Simulation summary

crystal & symmetry & functional & result \\
\hline
tetragonal Pd2LaGe3 & I4/mmm & r2SCAN & La 5d orbital occupancy per atom 2.1; band center ε_5d − EF of occupied La states -2.50 eV; La 4f orbital occupancy per atom 0.2; band center ε_4f − EF of occupied La states -2.02 eV; Pd 4d orbital occupancy per atom 9.2; band center ε_4d − EF of occupied Pd states -3.72 eV \\
tetragonal Ru2SrAsP & I4mm & r2SCAN & ΔHf -0.91 eV per atom \\
K2B4O5(OH)4 & Pbcn & r2SCAN & elastic constant C11 54.2 GPa; elastic constant C12 18.0 GPa; elastic constant C13 26.6 GPa; elastic constant C22 41.1 GPa; elastic constant C23 19.2 GPa; elastic constant C33 75.4 GPa \\
Sc6MnIn2 & P-62m & r2SCAN & In quadrupolar coupling magnitude 353 MHz; highest zero-field quadrupole resonance frequency of the In nuclei 58.9 MHz \\
tetragonal InTiZr2C & P4/mmm & r2SCAN & D(EF) 0.46 per eV per atom \\
rhombohedral GaFe3Sc2 & R-3m & r2SCAN & average volume of scandium atoms by Bader partitioning 11.5 Å^3; average volume of iron atoms by Bader partitioning 16.7 Å^3; average volume of gallium atoms by Bader partitioning 18.1 Å^3 \\
cubic ScNaRb2F6 & Fm-3m & HSE06 & theoretical E_gap 9.38 eV \\
orthorhombic ZnKRbH4 & Cmcm & r2SCAN & me* along c 0.46 m_e; conduction-band effective mass along b 0.51 m_e; electron effective mass along [100] 1.5 m_e \\
K2PuCl5 & Pnma & r2SCAN+rVV10 & Pugh ratio (K/G) 1.78; vl 3.30 km s⁻¹; shear wave velocity 1.87 km s⁻¹; vm 2.08 km s⁻¹; Debye temperature TD 207 K; minimum phonon thermal conductivity 0.44 W/mK \\
Sc2Mg2AgAu2Zn & P-4m2 & r2SCAN & mean net atomic charge of Sc from Bader analysis 1.58 e; mean net atomic charge of Mg from Bader analysis 1.57 e; mean net atomic charge of Ag from Bader analysis -1.15 e; mean net atomic charge of Au from Bader analysis -2.10 e; mean net atomic charge of Zn from Bader analysis -0.94 e \\
cubic AlTa6Ge & Pm-3 & r2SCAN & average volume of tantalum atoms by Bader partitioning 17.7 Å^3; average volume of aluminum atoms by Bader partitioning 12.6 Å^3; average volume of germanium atoms by Bader partitioning 18.9 Å^3 \\
triclinic C2H12N2O7P2 & P-1 & r2SCAN+rVV10 & O 2p orbital occupancy per atom 5.0; mean energy of the filled oxygen 2p states measured from the valence band edge -2.50 eV; N 2p orbital occupancy per atom 4.0; mean energy of the filled nitrogen 2p states measured from the valence band edge -6.32 eV \\
orthorhombic Ir5Mn & Amm2 & r2SCAN & atomic volume 14.1 Å3/atom \\
tetragonal FeFr4SbCl12 & P4/mmm & r2SCAN+U+rVV10 & minimum Sb–Cl interatomic distance 2.40 Å; minimum Fe–Cl interatomic distance 2.41 Å; minimum Fr–Cl interatomic distance 3.52 Å \\
monoclinic NbTiSe4 & P2/m & r2SCAN+rVV10 & elastic constant C46 -0.3 GPa \\
tetragonal RhEuSi3 & I4mm & r2SCAN & Eu 5d orbital occupancy per atom 2.0; band center ε_5d − EF of occupied Eu states -3.58 eV; Eu 4f orbital occupancy per atom 6.7; band center ε_4f − EF of occupied Eu states -0.40 eV; Rh 4d orbital occupancy per atom 8.4; band center ε_4d − EF of occupied Rh states -3.43 eV \\